DFT results

PET-OMAD-S (machine-learned potential) gives Be2Pb2AsP3 in R3m (remark: doubtful: the cell and its end members may not have kept one structure) an energy of mixing from BePbAs2 and BePbP2 in the R3m structure of 9.168 meV/atom.